the gas-phase reaction InCpMe2 → InCpMe + Me
functional: a collision-limit estimate on r2SCAN-D4//PBE0-D3(BJ)
remark: not checked against measurements
common logarithm of an upper bound on the high-pressure-limit rate constant in s⁻¹ at 200 °C: -5.4
common logarithm of an upper bound on the high-pressure-limit rate constant in s⁻¹ at 300 °C: -1.2
common logarithm of an upper bound on the high-pressure-limit rate constant in s⁻¹ at 400 °C: 1.8

Si(100)-(2×1), with one F on each dimer atom, one impact of a neutral 15 eV Ar atom, incident along the normal, aimed at a point 0.1 Å from the highest Si atom, on a line that passes 0.59 Å from F 1.5 Å above the top and 0.10 Å from Si at the top, slab at 0 K, depths below the host's highest atom, negative above it
functional: r2SCAN molecular dynamics
remark: one trajectory, not a mean
ΔE_pot(t = 59.1 fs): 4.99 eV
ΔE_pot(t = 99.9 fs): 7.37 eV
ΔE_pot(t = 142.4 fs): 10.24 eV
ΔE_pot(t = 184.4 fs): 8.95 eV
ΔE_pot(t = 253.4 fs): 7.23 eV
ΔE_pot(t = 286.4 fs): 6.60 eV

solid Nb(acac)(OMe)2Cl2, molecular solid crystallizing in P21/c, primitive cell containing 4 formula units
functional: rev-vdW-DF2
remark: this method missed its lab check on differences between like compounds; this functional's sublimation energies depend on the pseudopotentials
ΔE_sub (static, no vibrations): 114.8 kJ mol⁻¹
approximate solid-to-gas enthalpy change at 298 K (static energy change − 2RT): 109.9 kJ mol⁻¹
static sublimation energy without molecular relaxation: 120.9 kJ mol⁻¹
molecular relaxation energy (gas-phase minimum minus isolated molecule at its crystal geometry): -6.1 kJ mol⁻¹

gaseous W(iPr)F5, name: pentafluoro(isopropyl)tungsten
functional: PBE0-D3(BJ)//ωB97X-D3(BJ)
remark: not checked against measurements
vertical ionization energy: 10.46 eV
EA (vertical): 2.04 eV
adiabatic electron affinity: 2.61 eV
vertical detachment energy (VDE) of the anion: 3.22 eV

Li atom inserted into amorphous Si2N2O, total cell charge 0, mean over cells of the lowest-energy site
functional: r2SCAN+rVV10 on r2SCAN geometries
remark: not checked against measurements; a learned potential made the glass; an electronic state is unsure; the guest binds to a flaw of the glass in some cells; charge or spin leaves the guest in some cells
dissolution energy relative to bulk Li: -1.08 eV
solution energy referenced to the isolated Li atom: -2.70 eV

methylated a-SiO2 (SiOCH model) with 2.8 Si-CH3 and 1.4 OH per nm², reaction O-H* + SiH(NMe2)3 → O-SiH(NMe2)2* + HNMe2 (SiH(NMe2)3 = tris(dimethylamino)silane), 1.45 nm² slab cell, gas phase at 10 Pa
functional: transition-state theory on r2SCAN+rVV10
remark: this method missed its lab check on sticking probabilities; a higher saddle may lie on the way; one patch of a glass that a learned potential made; the slab may have a lower form
common logarithm of the net per-site reaction rate in s⁻¹ at 150 °C, competition from other reactions ignored: -0.5
common logarithm of the net per-site reaction rate in s⁻¹ at 250 °C, competition from other reactions ignored: -1.0
common logarithm of the net per-site reaction rate in s⁻¹ at 350 °C, competition from other reactions ignored: -1.3
common logarithm of the net per-site reaction rate in s⁻¹ at 450 °C, competition from other reactions ignored: -1.6

dissociation of adsorbed AlH(CH3)Br into AlH(CH3)* and Br* on Al-terminated Al3Ti(110)
functional: optB88-vdW//rev-vdW-DF2
remark: this method puts whole depositions too far uphill
reaction energy at infinite separation of the adsorbed species: 0.16 eV

Ta4 cluster on W(110), lowest-lying isomer found, unreacted with the support
functional: PBEsol
remark: the same calculation in r2SCAN+rVV10 missed its lab check
energy per atom to break the cluster up completely into isolated adatoms on the surface: 0.58 eV
dissociation energy for loss of one atom as an isolated adatom: 0.98 eV
excess energy per atom relative to the bulk metal: 0.41 eV
cohesive energy per atom of the adsorbed cluster, including its bonding to the surface, vs. free atoms (positive = bound): 8.52 eV
energy to split into supported clusters of 2 and 2 atoms: 1.36 eV

neutral Ge atom interacting with a neutral Pd atom in vacuum, lowest-lying state found, taken as positive with the positive pole at Pd
functional: scalar-relativistic r2SCAN
electric dipole moment μ(r = 1.3 Å): -0.83 D
electric dipole moment μ(r = 1.4 Å): -1.35 D
electric dipole moment μ(r = 1.5 Å): -0.99 D
electric dipole moment μ(r = 1.6 Å): -0.71 D
electric dipole moment μ(r = 1.8 Å): -0.35 D
electric dipole moment μ(r = 2 Å): -0.28 D

gaseous InMe2(thf), name: dimethyl(tetrahydrofuran)indium
functional: ωB97M-V//ωB97X-D3(BJ)
remark: not checked against measurements
adiabatic electron affinity (anion is a weakly bound complex of fragments): 1.02 eV

heavily doped InAs (F-43m) with 3.7% substitution of In by Cd ([Cd] = 6.6×10²⁰ cm⁻³), ordered neutral dopants, r2SCAN+rVV10 lattice parameters of the pristine host, spin-orbit coupling neglected
functional: r²SCAN
remark: the same calculation in HSE06 missed its lab check
theoretical doping-induced band gap change between the host-like band edges: -0.012 eV

Au_S defect in a free-standing 2H-MoS2 monolayer
functional: rev-vdW-DF2
remark: not checked against measurements
formation energy when neutral (from fcc Au and α-S): 3.34 eV

carbon [Fd-3m], strained along the (111) plane normal, no lateral cell relaxation
functional: r²SCAN
E_strain at tensile strain ε = 13.5%: 271.4 meV/atom
E_strain at tensile strain ε = 14.2%: 293.7 meV/atom
E_strain at tensile strain ε = 15%: 315.0 meV/atom

non-crystalline SiOₓ of composition x = 1.5 (Si44O66 cell), one H2 molecule, passing through a ring of 7 Si and 7 O at one periodic cell's bottleneck, centred 2.29 Å from the nearest atom of the undisturbed structure, closest contact 2.36 Å between H of the gas and O of the glass
functional: PBE0-D3(BJ) on r2SCAN+rVV10 geometries
remark: not checked against measurements; the glass is a bond-switching model
activation energy of permeability (peak of the lowest-barrier path across the glass, gas-phase reference): 0.28 eV
diffusion activation energy E_D (maximum along the most favourable pathway through the glass, measured from the most stable site): 0.44 eV

reaction Ru(CH2CHCHCH2)(PhEt)* + O* → Ru(cyclo[C(CHCH3)CHCHCHCHCH])(CH2CHCHCH2)* + OH* on Ru(10-11), PhEt: ethylbenzene
functional: rev-vdW-DF2
remark: the barrier may be far too high, as the path may not begin at the reactant's lowest pose
breaking C-H bond distance at the TS: 1.41 Å
H-O bond length in the transition state (forming bond): 1.20 Å
magnitude of the TS imaginary frequency with the slab atoms held fixed: 1338 1/cm
transition-state net Bader charge of the adsorbate: -1.42 e
zero-point energy contribution to the forward activation barrier: -0.19 eV

gaseous AlCl2(PH3)⁺, singlet, cation of: dichloro(phosphine)aluminium
functional: ωB97X-D3(BJ)
Hirshfeld charge q(Al): 0.62 e
Hirshfeld charge per Cl atom: -0.09 e
net Hirshfeld charge of the phosphine fragment: 0.56 e